lithium barium orthosilicate in No. 185 / r2SCAN meta-GGA / mass-specific isochoric heat capacity at 298 K: 0.579 J/(g K)